DFT results

When an O atom (bonded to 1 In, 1 Ga and 1 Zn; 3.81 Å from the defect) at interstitial H (charge +1; as a hydroxyl; nearest metals Zn at 2.3 Å, Zn at 2.6 Å, Zn at 2.6 Å, Zn at 2.7 Å and Ga at 2.8 Å) in glassy InGaZnO4 is calculated with LAK on r²SCAN geometries (remark: such values missed their lab check; a learned potential made the glass), the oxygen-17 quadrupolar coupling C_Q is 2.76 MHz.